{"formula": "Mg3Zn5Se4Te4", "sg": "Pm", "case": "neutral Te vacancy (site 2 of 4), 32-atom cell", "xc": "HSE06", "calculated maximum bandgap in the neighbourhood of the Fermi energy [eV]": 1.927, "calculated energy of the lowest unoccupied state relative to the highest occupied state [eV]": 1.927}
{"formula": "Co3Pd3HfGe4", "sg": "Pm", "xc": "PET-OMat-S (machine-learned potential)", "volume [Å³/atom]": 14.7}